Computed values

monoclinic HfPt2Te6 (space group C2/m) by PBE+D3(BJ) => mean distance from the Te site to its 3 nearest neighbours 2.767 Å
monoclinic TaPtTe4 (space group P2/m) by r²SCAN+D3(BJ) => mean distance from the Te site to its 3 nearest neighbours 2.752 Å